Within r²SCAN+D3(BJ), monoclinic HfZrMo4O16 (space group #12) is found to have a me* of 1.04 m_e.

Within MS-B86bl, tetragonal Nb3Se2 (space group #139) is found to have an electronic density of states near the Fermi level (within about 0.4 eV) of 0.509 states/eV per atom.

rhombohedral PdCo2RhO6 (space group #146) was studied in DFT-PBEsol, where its total magnetic moment per atom equals 0.09 Bohr magnetons per atom.

tetragonal lithia (110) (space group #136) (12.1 Å slab) was studied in DFT (r2SCAN), where its γ_surf equals 0.75 J/m2.